Calculated properties

With DFT (r2SCAN), we obtain for Y6Mg5Ge (space group Cmmm) an imaginary part of the interband dielectric function at 0.5 eV of 39, an imaginary part of the interband dielectric function at 0.75 eV of 24, an imaginary part of the interband dielectric function at 1 eV of 25, an imaginary part of the interband dielectric function at 1.25 eV of 25, an imaginary part of the interband dielectric function at 1.5 eV of 25 and an imaginary part of the interband dielectric function at 2 eV of 17.
Calculations on orthorhombic Pt₅Sc₃ (space group Cmmm) with DFT (r2SCAN) yield an imaginary part of the interband dielectric function at 3 eV of 14 and an imaginary part of the interband dielectric function at 5 eV of 14.
With DFT (r2SCAN), we obtain for orthorhombic Tb₃Zn₁₁ (space group Immm) an imaginary part of the interband dielectric function at 3 eV of 13 and an imaginary part of the interband dielectric function at 5 eV of 8.6.
With DFT (r2SCAN), we obtain for orthorhombic InMg₂Sc (space group Amm2) an imaginary part of the interband dielectric function at 3 eV of 13 and an imaginary part of the interband dielectric function at 5 eV of 5.4.